Computed values

Crystal, Symmetry, Theory, E_form [eV/atom]
SrRhIrP2, P3221, r2SCAN, -1.1
PdPtGa, Pnma, r2SCAN, -0.6
Ba6AuAs2N, P21/c, r2SCAN+rVV10, -1.0
Zr2ZnB2, Cmmm, r2SCAN, -0.8
TiTaZn2, P4/mmm, r2SCAN, -0.2
BaAg2AsSe4, I222, r2SCAN+rVV10, -0.7
SrNiAl4, Cmcm, r2SCAN, -0.4
Y2ZrZn6, P6/mmm, r2SCAN, -0.4